First-principles data

IrSi on Si(001), with segregated S / r2SCAN with HSE06 band edges (remark: this method failed its lab check) / ΦBn: 0.52 eV / ΦBp: 0.60 eV